compound	space group	theory	result
Cs2TlAlF6 (cesium thallium aluminum fluoride)	Fm-3m, cubic	r2SCAN shifted to the HSE06 gap + spin-orbit coupling	long-wavelength refractive index 1.61; ε_∞ 2.59; RI at 589 nm 1.63; Abbe number 48; optical absorption edge at 1 μm⁻¹ (direct transitions only) 6.47 eV; calculated onset energy in excess of the band gap E_g 0.41 eV
SrMnF6 (strontium manganese fluoride)	P-31c, trigonal	r2SCAN+U	splitting between the top valence band and the next same-spin band 0.02 eV
PbCo(PO4)2	C2/m, monoclinic	r2SCAN+U	E_form -1.94 eV atom⁻¹
Ca8Cu2Al	C2/m	DFT-r2SCAN	V/N 31.5 Å³/atom
Gd4NCl5	C2/m, monoclinic	r2SCAN shifted to the HSE06 gap	calculated onset energy in excess of the band gap E_g 0.26 eV; optical absorption edge at 10 μm⁻¹ (direct transitions only) 0.52 eV; α_direct at λ = 589 nm 44 per μm; ideal solar cell efficiency η (thickness L = 0.5 μm, direct absorption) 1.9 %
Cu2MgSnTe4 (copper magnesium tin telluride)	I-4, tetragonal	DFT-HSE06	calculated band gap E_g 0.71 eV
KSCN	Pbcm	DFT-r2SCAN	mean Bader charge on potassium atoms 0.86 e; mean Bader charge on carbon atoms 0.51 e; mean Bader charge on nitrogen atoms -1.46 e; mean Bader charge on sulfur atoms 0.09 e
Sc2HfInC (scandium hafnium indium carbide)	P4/mmm, tetragonal	DFT-r2SCAN	E_form -0.73 eV atom⁻¹
Zn2MnWO6 (zinc manganese tungsten oxide)	P2_1/c, monoclinic	r2SCAN+U	effective mass of holes in the b direction 1.9 m_0; hole effective mass at 17° from the normal to the bc plane 16 m_0; hole effective mass m_h* at 17° from [001] 23 m_0
Ca2Cu6Sb5 (calcium copper antimonide)	I4/mmm, tetragonal	DFT-r2SCAN	V/N 21.0 Å³/atom
Ni4Mo4O17(O2)	P1, triclinic	r2SCAN+U	mean Bader atomic volume of nickel 8.5 Å3; mean Bader atomic volume of molybdenum 11.0 Å3; mean Bader atomic volume of oxygen 15.7 Å3
RbSrErBr6	P-31c	r2SCAN+rVV10	V/N 38.4 Å³/atom
Sr4SbAsI2	P2/m, monoclinic	r2SCAN + spin-orbit coupling	hole-band spin splitting 0.00 meV; valence-band spin-splitting strength α_v 0.00 eV Å; spin splitting of the conduction band 0.00 meV; SOC-induced spin-splitting parameter α (conduction band) 0.00 eV Å
TiCl3	C2/m	r2SCAN+U+rVV10	slope of E_g versus pressure -81.1 meV/GPa; calculated dE_g/d ln V 1.26 eV; calculated rate of change of the minimum vertical gap with the natural logarithm of volume 1.27 eV; logarithmic derivative of the magnetic moment with respect to volume 0.07; incompressibility K 15.5 GPa
VCoGa2 intermetallic	P4/mmm, tetragonal	DFT-r2SCAN	ε_2 at 0.5 eV excluding the intraband (Drude) term 62; ε_2 at 0.75 eV excluding the intraband (Drude) term 53; ε_2 at 1 eV excluding the intraband (Drude) term 41; ε_2 at 1.25 eV excluding the intraband (Drude) term 29; ε_2 at 1.5 eV excluding the intraband (Drude) term 23; ε_2 at 2 eV excluding the intraband (Drude) term 18
BeGeBr4	Cmcm, orthorhombic	r2SCAN + spin-orbit coupling	hole-band spin splitting 0.00 meV; valence-band spin-splitting strength α_v 0.00 eV Å; spin splitting of the conduction band 0.00 meV; SOC-induced spin-splitting parameter α (conduction band) 0.00 eV Å